Calculations on RbNb4O10 (space group P21/c) with DFT (r2SCAN) yield an elongation of the Wulff shape of 1.08, a flatness of the minimum-surface-energy crystal shape of 3.85, a Wulff area ratio A_{hkl}/A_total for the dominant form of 63 %, a Wulff-shape surface energy Σγ_hkl A_hkl/ΣA_hkl of 0.35 J m⁻², a 5 nm particle formation energy of -2.744 eV per atom and a sphericity Ψ of the equilibrium particle shape of 0.67.